{"compound": "Sr₂Zn₂TiN₄", "space_group": "P-1", "method": "DFT-r2SCAN", "calculated density [g/cm^3]": 4.97, "E_hull (compound itself excluded from the hull) [meV per atom]": 63, "atomization energy per atom [eV per atom]": 4.27}
{"compound": "ScGe₃N₅", "space_group": "P2₁", "method": "DFT-r2SCAN", "calculated density [g/cm^3]": 4.71, "E_hull (compound itself excluded from the hull) [meV per atom]": 130, "atomization energy per atom [eV per atom]": 4.88}
{"compound": "Mn₂SnSiO₆", "space_group": "P-1", "method": "r2SCAN+U+rVV10", "calculated density [g/cm^3]": 4.85, "E_hull (compound itself excluded from the hull) [meV per atom]": 65}
{"compound": "Hf₃VPd₄Sn₄", "space_group": "P-43m", "method": "DFT-r2SCAN", "calculated density [g/cm^3]": 9.93, "E_hull (compound itself excluded from the hull) [meV per atom]": 65, "atomization energy per atom [eV per atom]": 5.04, "density of states at the Fermi energy [per eV per atom]": 0.12}